Calculated properties

Q: What does DFT (PBEsol) give for a neutral H interstitial in TaMn2Ga [Fm-3m] (32-atom cell)?
A: The max. displacement of host atoms is 0.103 Å.

Q: What does DFT (r2SCAN) give for a neutral C interstitial in Nb2VSi2 [P4/mbm] (30-atom cell)?
A: The max. displacement of host atoms is 0.126 Å.

Task: estimate the DFT (r2SCAN) result for the neutral point defect La$_{i}$ in Sn$_6$Ta$_6$La [P6/mmm] (periodic cell with 26 atoms).
Answer: max. displacement of host atoms 1.100 Å

Q: What does DFT (r2SCAN) give for the neutral point defect V$_{Ca}$ in Mg$_5$Ca$_2$As$_3$N$_2$ [I4/mmm] (periodic cell with 24 atoms)?
A: The max. displacement of host atoms is 0.101 Å.

Q: What does DFT (r2SCAN) give for a neutral C interstitial in Zr2TiMoC4 [R3m] (32-atom cell)?
A: The max. displacement of host atoms is 0.575 Å.

Task: estimate the rev-vdW-DF2 result for the neutral point defect O$_{i}$ in Mo$_2$STe$_3$ [P3m1] (periodic cell with 24 atoms).
Answer: max. displacement of host atoms 0.381 Å

Q: What does DFT (r2SCAN) give for He_i (q = 0) in orthorhombic ZnCs2S2 [Ibam] (30-atom cell)?
A: The max. displacement of host atoms is 0.060 Å.

Q: What does DFT (r2SCAN) give for the neutral point defect N$_{i}$ in Ga$_{12}$TiY$_3$ [P4/mmm] (periodic cell with 32 atoms)?
A: The max. displacement of host atoms is 0.142 Å.

Task: estimate the DFT (r2SCAN) result for the neutral point defect Cu$_{i}$ in CuAg$_6$ [R$\bar{3}$m] (periodic cell with 28 atoms).
Answer: max. displacement of host atoms 1.956 Å

Q: What does DFT (r2SCAN) give for a neutral Ag-on-Pd antisite (site 2 of 4) in PtPd9Ag2 [P4/mmm] (24-atom cell)?
A: The max. displacement of host atoms is 0.023 Å.

Task: estimate the hybrid DFT (HSE06) result for a neutral Li interstitial in PbBPO5 [P3121] (24-atom cell).
Answer: max. displacement of host atoms 0.797 Å

Task: estimate the DFT (r2SCAN) result for a neutral H interstitial in Pd2InO4 [I41/a] (28-atom cell).
Answer: max. displacement of host atoms 0.387 Å

Q: What does DFT (r2SCAN) give for the neutral point defect V$_{Si}$ (site 1 of 7) in Ge$_2$Si$_7$C [R3m] (periodic cell with 30 atoms)?
A: The max. displacement of host atoms is 0.797 Å.

Q: What does r2SCAN+D3(BJ) give for the neutral point defect H$_{i}$ in CrI$_3$ [P$\bar{3}$1m] (periodic cell with 24 atoms)?
A: The max. displacement of host atoms is 0.254 Å.

Q: What does r2SCAN+D3(BJ) give for the neutral point defect Te$_{i}$ in Hf$_5$Se$_7$Te$_3$ [Cm] (periodic cell with 30 atoms)?
A: The max. displacement of host atoms is 1.406 Å.

Task: estimate the r2SCAN+D3(BJ) result for a neutral H interstitial in Mo3ReS4Se4 [Pmm2] (24-atom cell).
Answer: max. displacement of host atoms 0.057 Å

Task: estimate the DFT (r2SCAN) result for a neutral P interstitial in BPSe4 [I-4] (30-atom cell).
Answer: max. displacement of host atoms 1.126 Å

Q: What does hybrid DFT (HSE06) give for the neutral point defect He$_{i}$ in AlTlI$_4$ [P2$_1$/c] (periodic cell with 24 atoms)?
A: The max. displacement of host atoms is 0.328 Å.

Q: What does DFT (r2SCAN) give for the neutral point defect Al$_{Zn}$ in Al$_3$ZnTi$_2$ [P6$_3$/mmc] (periodic cell with 36 atoms)?
A: The max. displacement of host atoms is 0.057 Å.

Task: estimate the DFT (r2SCAN) result for a neutral Mn vacancy in Sr2MnZnO2S2 [Cm] (32-atom cell).
Answer: max. displacement of host atoms 0.366 Å

Q: What does DFT (r2SCAN) give for the neutral point defect Zr$_{i}$ in Ga$_2$InZr$_2$ [P4/mbm] (periodic cell with 30 atoms)?
A: The max. displacement of host atoms is 2.762 Å.

Q: What does DFT (r2SCAN) give for the neutral point defect O$_{i}$ in In$_2$Y$_6$O [Fm$\bar{3}$m] (periodic cell with 36 atoms)?
A: The max. displacement of host atoms is 0.032 Å.

Task: estimate the DFT (r2SCAN) result for a neutral Sb vacancy in BaFe4Sb12 [Im-3] (34-atom cell) (remark: doubtful).
Answer: max. displacement of host atoms 0.179 Å

Task: estimate the DFT (r2SCAN) result for the neutral point defect F$_{i}$ in Tl$_3$Cs$_2$Br$_5$ [C2/m] (periodic cell with 30 atoms).
Answer: max. displacement of host atoms 0.757 Å